Simulation summary

Formula	Space group	Case	Method	Remark	Density of states within about 0.4 eV of the Fermi energy [states/eV per atom]
rhombohedral TaWS2Se2	No. 160	substitutional Br on the Se site (BrSe) (next to 3 W), 1 of 8 replaced	optB88-vdW	doubtful: the average over energy may be far from the value at the Fermi level itself, and can even change the other way	0.401
Hf3S2SeTe3	Cm	neutral Te-on-S antisite (site 2 of 2), 27-atom cell	r2SCAN+D3(BJ)	-	0.140